DFT results

## Ti2Mn2Rh2GaAl in P-4m2, neutral titanium vacancy (site 1 of 2), supercell of 32 atoms
DFT (r2SCAN) results
remark: doubtful
mean outward NN displacement Δr around the defect: -0.239 Å
maximum change in position of a host atom: 0.457 Å

## HfCu8In3 in P1, neutral Cu-on-In antisite (next to 12 Cu and 4 In), 36-atom cell
DFT (r2SCAN) results
mean outward NN displacement Δr around the defect: -0.052 Å
maximum change in position of a host atom: 0.159 Å

## HfTaPd6 in P63/mmc, neutral palladium antisite on the hafnium site, supercell of 32 atoms
DFT (r2SCAN) results
mean outward NN displacement Δr around the defect: 0.005 Å
maximum change in position of a host atom: 0.104 Å

## SnGe8Si3 in Pm, neutral germanium vacancy (site 5 of 8), supercell of 24 atoms
DFT (r2SCAN) results
remark: doubtful: a label or description may not fit the structure that was computed
mean outward NN displacement Δr around the defect: -0.610 Å

## Ta2CoAl3 in R-3m, neutral tantalum vacancy, supercell of 24 atoms
DFT (r2SCAN) results
mean outward NN displacement Δr around the defect: 0.009 Å
maximum change in position of a host atom: 0.058 Å

## TaNb5AsP5 in P1, neutral P vacancy (site 2 of 5), 48-atom cell
DFT (r2SCAN) results
mean outward NN displacement Δr around the defect: 0.023 Å
maximum change in position of a host atom: 0.066 Å

## HfTiNi2Cu2In2 in P-4m2, neutral titanium antisite on the hafnium site, supercell of 32 atoms
DFT (r2SCAN) results
mean outward NN displacement Δr around the defect: -0.045 Å
maximum change in position of a host atom: 0.050 Å

## FeCo3Ni3 in P63/m, neutral nickel antisite on the cobalt site, supercell of 28 atoms
DFT (r2SCAN) results
mean outward NN displacement Δr around the defect: -0.002 Å
maximum change in position of a host atom: 0.024 Å

## La3Y2LuO9 in P3m1, neutral oxygen vacancy (next to 6 La), supercell of 45 atoms
DFT (r2SCAN) results
mean outward NN displacement Δr around the defect: 0.070 Å
maximum change in position of a host atom: 0.075 Å

## ScAl2N3 in P3m1, neutral aluminum vacancy (site 1 of 4), supercell of 48 atoms
DFT-PBEsol results
mean outward NN displacement Δr around the defect: 0.306 Å
maximum change in position of a host atom: 0.366 Å

## Ga7PAs6 in Cm, neutral gallium vacancy (site 6 of 7), supercell of 42 atoms
DFT (r2SCAN) results
mean outward NN displacement Δr around the defect: -0.216 Å
maximum change in position of a host atom: 0.250 Å

## PdCuAsO in P4/nmm, neutral palladium antisite on the copper site, supercell of 32 atoms
DFT (r2SCAN) results
mean outward NN displacement Δr around the defect: 0.059 Å
maximum change in position of a host atom: 0.111 Å

## Cd5ZnS2Se4 in P31m, neutral selenium vacancy (site 1 of 2), supercell of 36 atoms
DFT (r2SCAN) results
mean outward NN displacement Δr around the defect: -0.281 Å
maximum change in position of a host atom: 0.657 Å

## ZrTi3C2S2 in P3m1, neutral Zr vacancy, 32-atom cell
DFT (r2SCAN) results
mean outward NN displacement Δr around the defect: 0.073 Å
maximum change in position of a host atom: 0.084 Å

## InGa3Al2N6 in P2, neutral gallium vacancy (site 2 of 2), supercell of 24 atoms
DFT (r2SCAN) results
mean outward NN displacement Δr around the defect: 0.235 Å
maximum change in position of a host atom: 0.261 Å

## IrPt2CuAl8 in C222, neutral platinum vacancy (next to 8 Al and 2 Ir), supercell of 36 atoms
DFT (r2SCAN) results
mean outward NN displacement Δr around the defect: -0.062 Å
maximum change in position of a host atom: 0.161 Å

## La4Sb3O4 in C2, neutral lanthanum vacancy (site 2 of 3), supercell of 33 atoms
DFT-PBEsol results
mean outward NN displacement Δr around the defect: 0.321 Å
maximum change in position of a host atom: 0.753 Å

## La12Y3Sc in P4/mmm, neutral yttrium antisite on the lanthanum site (site 5 of 5), supercell of 32 atoms
DFT (r2SCAN) results
mean outward NN displacement Δr around the defect: -0.019 Å
maximum change in position of a host atom: 0.039 Å

## Ga7PAs5Sb in Cm, neutral gallium antisite on the arsenic site (site 3 of 5), supercell of 42 atoms
DFT (r2SCAN) results
mean outward NN displacement Δr around the defect: -0.025 Å
maximum change in position of a host atom: 0.054 Å

## Au5Ag2In6Sb2 in P1, neutral antimony vacancy (10-fold site), supercell of 30 atoms
DFT-PBEsol results
mean outward NN displacement Δr around the defect: -0.057 Å
maximum change in position of a host atom: 0.377 Å

## Cs2SrCdCl6 in Fm-3m, neutral cadmium antisite on the strontium site, supercell of 40 atoms
DFT (r2SCAN) results
mean outward NN displacement Δr around the defect: -0.150 Å
maximum change in position of a host atom: 0.150 Å

## CaMg2Pt9 in R-3m, neutral Pt vacancy (12-fold site), 36-atom cell
DFT (r2SCAN) results
mean outward NN displacement Δr around the defect: -0.049 Å
maximum change in position of a host atom: 0.147 Å

## La3RhAg2In3 in P31m, neutral silver vacancy, supercell of 27 atoms
DFT (r2SCAN) results
mean outward NN displacement Δr around the defect: -0.016 Å
maximum change in position of a host atom: 0.060 Å

## LiOH in P4/nmm, neutral oxygen vacancy, supercell of 24 atoms
HSE06+D3 results
mean outward NN displacement Δr around the defect: -1.026 Å
maximum change in position of a host atom: 1.026 Å